Computed values

Task: estimate the RPBE//r²SCAN+rVV10 result for the reaction Al(CH3)3(g) → Al(CH3)2* + CH3* (dissociative adsorption) at two atoms of one trimer (bare As and bare As) on GaAs(111)B-2×2 free of foreign adsorbates (1.66 nm² slab cell) (remark: not checked against measurements).
Answer: energy of adsorption before reaction, with negative values for bound states 0.18 eV and energy of the product relative to the separated reactants 0.17 eV

Task: estimate the B3LYP-D4/C-PCM result for the third intermediate in the aqueous cleavage of the Si-O bond of SiF3-OSi(OH)3 (a cluster model of SiO2) by HF2⁻ (3 further explicit waters, etchant at 1 mol/L, associative path; at this point: adduct).
Answer: Si–O(leaving group) distance 1.925 angstrom

Q: What does a collision-limit estimate on PBE0-D3(BJ) give for the gas-phase reaction VO(NEt2)3 → VO(NEt2)2 + NEt2 (remark: not checked against measurements)?
A: The upper-bound log10 k(p→∞) at 200 °C, with k in s⁻¹ is -8.6, the upper-bound log10 k(p→∞) at 300 °C, with k in s⁻¹ is -3.4 and the upper-bound log10 k(p→∞) at 400 °C, with k in s⁻¹ is 0.2.

Q: What does r2SCAN give for the complex formed by substitutional B on the Si site and substitutional P on the Si site (B_Si–P_Si) in sinoite (Si2N2O) (charge state 0) (remark: such values missed their lab check)?
A: The initial-state N 1s core-level binding energy shift relative to the pristine crystal for an atom 3.9 Å from the defect center is -0.20 eV and the initial-state Si 2p core-level binding energy shift relative to the pristine crystal for an atom 4.1 Å from the defect center is 0.21 eV.

Q: What does r2SCAN give for GaN (wurtzite), B content 2.08% of cation sites (zero pressure, one Ga47BN48 SQS) (remark: the same calculation in r2SCAN+rVV10 missed its lab check)?
A: The high-frequency dielectric constant perpendicular to the c axis is 5.37 and the ε∞ parallel to c is 5.54.

Task: estimate the HSE06 on r²SCAN geometries result for an In atom (bonded to 5 O; 3.59 Å from the defect) at an O vacancy holding one H (charge +1; as H on metal; the missing O was bonded to 1 In and 2 Zn; nearest metals In at 1.8 Å, Zn at 2.1 Å, Zn at 2.7 Å, In at 3.6 Å and In at 3.6 Å) in a-In-Zn-O (cation ratio In:Zn = 5:1) (remark: such values missed their lab check, which had only other elements; a learned potential made the glass).
Answer: ¹¹⁵In NMR quadrupolar coupling parameter C_Q 170 MHz

Q: What does PBEsol give for TiO2:Ce (rutile, 2 Ce_Ti in 8 f.u.) (one quasi-random cell, stress-free, space group P1, the ideal rutile cell's axes a ≤ b, single domain at 0 K and fixed strain) (remark: the same calculation in r2SCAN+rVV10 missed its lab check; the rutile cell is partly reconstructed; the cell is polar, so this may be a frozen ferroelectric's response; undoped rutile TiO2 comes out much too soft)?
A: The lowest principal static dielectric constant is 57.3, the principal static dielectric constant ε2 (ε1 ≤ ε2 ≤ ε3) is 60.9 and the largest eigenvalue of the static dielectric tensor is 74.5.

Q: What does r²SCAN + Landauer transport give for the Σ79 (11 1 6)[11-2] symmetric tilt grain boundary in bcc Ta (remark: this method missed its lab check)?
A: The specific resistance is 0.821 fΩ m², the ⟨R⟩, average electron reflection probability is 58.8 % and the Landauer conductance per unit area is 0.7159 ×10¹⁵ S/m².

Task: estimate the transition-state theory on rev-vdW-DF2//r²SCAN+rVV10 result for the reaction MoCl5 → MoCl4* + Cl* at a full inhibitor layer of trichloro(propyl)silane (bound by Si(nPr)Cl3 → SiC3H7Cl2* + Cl*; 1.7 per nm²), less one molecule per cell, on clean TiN(100) surface (in-plane cell area 1.78 nm², pressure of the gas 10 Pa) (remark: not checked against measurements; an unconfirmed saddle; its electronic state is in doubt; the product can fall back, so it assumes a further step that takes 1 s; with estimated vibrations).
Answer: log10 of the net turnover frequency in s⁻¹ at 250 °C, neglecting competing reactions -0.3, log10 of the net turnover frequency in s⁻¹ at 400 °C, neglecting competing reactions -0.1 and log10 of the net turnover frequency in s⁻¹ at 550 °C, neglecting competing reactions 0.0

Task: estimate the optB86b-vdW on r²SCAN geometries result for substitutional Si on the N site (Si_N) in N1 Nb1 [P-6m2] (remark: not checked against measurements).
Answer: dissolution energy of Si with bulk Si and N2 as reference states 5.71 eV

Task: estimate the r2SCAN result for an O vacancy in amorphous InGaZnO4 of low density (5.53 g/cm³) (mean over O sites bonded to 3 In + 1 Zn) (remark: a learned potential made the glass; not checked against measurements).
Answer: energy relative to the mean O site, charge state +2 -0.26 eV

Task: estimate the a collision-limit estimate on ωB97M-V//PBE0-D3(BJ) result for the gas-phase reaction AsH2 → AsH + H (remark: not checked against measurements).
Answer: upper-bound log10 k(p→∞) at 200 °C, with k in s⁻¹ -16.2, upper-bound log10 k(p→∞) at 300 °C, with k in s⁻¹ -10.7 and upper-bound log10 k(p→∞) at 400 °C, with k in s⁻¹ -6.7

Task: estimate the r²SCAN+rVV10 result for one Ar atom in hydrogenated amorphous silicon carbonitride (a-SiCN:H, 21 at.% H, Si46N32C26H28 cell) (deepest energy well in a single cell, centered 2.35 Å from the closest atom of the undisturbed matrix, with a closest contact of 2.39 Å between Ar and H) (remark: not checked against measurements; the glass is a bond-switching model).
Answer: incorporation energy E_inc (free-gas reference, negative means bound) -0.25 eV and change in zero-point energy on dissolution 0.01 eV

Q: What does RPBE//rev-vdW-DF2 give for CH3 adsorbed on Al/Sc-terminated Al3Sc(111) precovered with 16.4 Al per nm² (1.16 nm² cell) (remark: the same calculation in rev-vdW-DF2 missed its lab check on clean surfaces; the surface itself rearranges)?
A: The ΔE_ads (negative for stable adsorption) is -2.26 eV and the change in E_ads with respect to the pristine surface (positive = less strongly bound) is -0.60 eV.

Q: What does r²SCAN+rVV10 give for the reaction Mo(NMe2)3* + H2 → MoH(NMe2)2* + HNMe2 on amorphous SiO2 slab with a surface OH density of 4.1 nm⁻² after a single ligand exchange between Mo(NMe2)4 and O-H* giving O-Mo(NMe2)3* and Me2NH (lateral cell area: 1.45 nm²) (remark: a structure isn't fully relaxed; one patch of a glass that a learned potential made; the slab has a lower form)?
A: The d_Mo-H (new bond, product state) is 1.70 angstrom.

Q: What does TASK on r²SCAN+rVV10 geometries give for V-substituted 2H-MoS2 (P63/mmc, 12.5% of the Mo sublattice, 2.3×10²¹ dopants/cm³) (layered crystal in bulk form, neutral dopant superlattice, r2SCAN+rVV10 cell parameters of the undoped host, SOC excluded) (remark: the same calculation in HSE06 missed its lab check)?
A: The optical effective mass for the same hole doping modelled by a uniform neutralising background instead of dopants is 0.946 mₑ and the bare plasma energy of the undoped host with the same number of holes in jellium is 1.83 eV.